| Crystal | Symmetry | Method | DOS within ~0.4 eV of EF [states/eV per atom] |
|---|---|---|---|
| Ti2InGa | P4/mmm | PBEsol | 0.751 |